Compound	Space group	Method	Color coordinate L*	a* coordinate in CIELAB color space	Yellowness (b*)	C* (CIELAB color)
PtCuGa	P3m1	r²SCAN	79	4	4	6